{"formula": "Nb4CN3", "sg": "Pm-3m", "xc": "r2SCAN meta-GGA", "K_0 [GPa]": 322}